First-principles data

When cubic GaN(110) covered by Pt(110) is calculated with r2SCAN+rVV10, the shortest nearest-neighbor distance across the interface is 2.10 angstrom and the interfacial dipole is 0.572 eV.
We ran r2SCAN+rVV10 on Cmme Pb2OClF(010) on F-43m GaAs(100) and found that its shortest nearest-neighbor distance across the interface is 2.52 angstrom and its interfacial dipole is -0.362 eV.
When HfC(100) covered by ZrRu(100) is calculated with r2SCAN+rVV10, the work per unit area to separate the interface into two free surfaces is 4.98 J/m², the shortest nearest-neighbor distance across the interface is 2.06 angstrom and the work function difference (ZrRu minus HfC) is -0.0514 eV.
We ran r2SCAN+rVV10 on ferroelectric orthorhombic HfO$_2$(100) covered by α-W(110), fit 2 (remark: this method failed a lab check: work of separation) and found that its work per unit area to separate the interface into two free surfaces is 2.23 J/m².
We ran r2SCAN+rVV10 with HSE06 band edges on the YNiBi(100)/MgTa$_2$O$_6$(100) interface and found that its band offset VBM(YNiBi) − VBM(MgTa$_2$O$_6$) is 4.42 eV and its band offset CBM(YNiBi) − CBM(MgTa$_2$O$_6$) is 0.194 eV.
We ran r2SCAN on NbSn on top of a-Al$_2$O$_3$ (remark: a learned potential made the glass; this method failed a lab check: effective work function on HfO₂) and found that its WF_eff is 4.42 eV.
We ran r2SCAN+rVV10 with HSE06 band edges on the Na$_2$Te(110)/CuInSe$_2$(101) interface and found that its band offset VBM(Na$_2$Te) − VBM(CuInSe$_2$) is -0.943 eV and its band offset CBM(Na$_2$Te) − CBM(CuInSe$_2$) is 1.04 eV.
When the Ag(111)/ζ-Fe2N-type W$_2$C(101) interface is calculated with r2SCAN+rVV10, the reversible work per unit area to separate the interface into two free surfaces is 2.58 J/m², the adhesion energy W$_{ad}$ (capped at twice the metal's surface energy) is 2.48 J/m², the θ$_c$ is 0 ° and the separation between the metal and substrate slabs is 2.07 angstrom.
When the hexagonal GaN(10$\bar{1}$0)/SrIn$_2$O$_4$(101) interface is calculated with r2SCAN+rVV10 with HSE06 band edges, the band offset VBM(GaN) − VBM(SrIn$_2$O$_4$) is 1.75 eV and the band offset CBM(GaN) − CBM(SrIn$_2$O$_4$) is 1.46 eV.
When C2/m Ni3Sn4(100) on I41/amd HfSiO4(101), fit 2 is calculated with r2SCAN+rVV10 with HSE06 band edges (remark: this method failed a lab check: a barrier's change between two metals on one substrate), the E$_c$ − E$_F$ at the interface is 3.67 eV and the E$_F$ − E$_v$ at the interface is 3.62 eV.
When P42/mnm MgSb2O6(100) on P42/mnm TiO2(100) is calculated with r2SCAN+rVV10 with HSE06 band edges, the band offset VBM(MgSb$_2$O$_6$) − VBM(TiO$_2$) is -0.425 eV and the band offset CBM(MgSb$_2$O$_6$) − CBM(TiO$_2$) is -0.528 eV.
When a La$_3$Ga$_8$(017) slab (Immm) is calculated with r2SCAN, the WF is 3.79 eV.
When Ga$_4$GeO$_8$(201) covered by HoRh(110) is calculated with r2SCAN+rVV10, the shortest nearest-neighbor distance across the interface is 2.15 angstrom and the interfacial dipole is -1.03 eV.
When Fm-3m Pd(111) on R3m ZrCl2(0001) is calculated with r2SCAN+rVV10 (remark: this method failed a lab check: work of separation), the work per unit area to separate the interface into two free surfaces is 0.591 J/m².
When LaMg(100) covered by W$_2$B(001) is calculated with r2SCAN+rVV10, the work per unit area to separate the interface into two free surfaces is 3.12 J/m², the shortest nearest-neighbor distance across the interface is 3.00 angstrom and the work function difference (W$_2$B minus LaMg) is 2.61 eV.
When GeAsSe(001) covered by CaWO$_4$(001) is calculated with r2SCAN+rVV10, the work per unit area to separate the interface into two free surfaces is 0.336 J/m², the shortest nearest-neighbor distance across the interface is 3.10 angstrom and the interfacial dipole is 0.258 eV.
When Zn on CdSe(10-10) is calculated with r2SCAN, the interfacial energy σ is 0.295 J/m².
We ran r2SCAN+rVV10 with HSE06 band edges on ZrS$_3$/ZrS$_2$ bilayer and found that its band offset CBM(ZrS$_3$) − CBM(ZrS$_2$) is 0.379 eV.
When Ba3Pt on amorphous SiO2 is calculated with r2SCAN (remark: a learned potential made the glass), the WF_eff is 2.69 eV and the electrode work function (WF) after interface cleavage is 2.30 eV.
When RbLaSe$_2$(10$\bar{1}$4) covered by Ba$_2$ZnN$_2$(001) is calculated with r2SCAN+rVV10, the work per unit area to separate the interface into two free surfaces is 0.667 J/m², the shortest nearest-neighbor distance across the interface is 2.36 angstrom and the interfacial dipole is -1.92 eV.
We ran r2SCAN+rVV10 on MoO$_3$(100) covered by CaTiO$_3$(010) and found that its shortest nearest-neighbor distance across the interface is 2.42 angstrom.
We ran r2SCAN+rVV10 on Ba$_3$SnO(110) covered by Mg(0001) and found that its work per unit area to separate the interface into two free surfaces is 0.630 J/m², its shortest nearest-neighbor distance across the interface is 3.13 angstrom and its work function difference (Mg minus Ba$_3$SnO) is 2.10 eV.
When AlP(110) covered by OsSi(110) is calculated with r2SCAN+rVV10, the work per unit area to separate the interface into two free surfaces is 2.12 J/m², the shortest nearest-neighbor distance across the interface is 2.16 angstrom and the interfacial dipole is 0.848 eV.
When P63/mmc Sm(0001) on P63/mmc MoS2(0001) is calculated with r2SCAN+rVV10 with HSE06 band edges (remark: this method failed a lab check: a barrier's change between two metals on one substrate; 4f levels left out), the E$_c$ − E$_F$ at the interface is 0.524 eV and the E$_F$ − E$_v$ at the interface is 0.922 eV.